{"formula": "InBi", "sg": "P4/nmm, no. 129", "xc": "DFT-r2SCAN", "remark": "doubtful", "electronic DOS in a window of about ±0.2 eV centered on the Fermi energy [states/eV per atom]": 0.233, "average v_F [10⁵ m/s]": 6.122}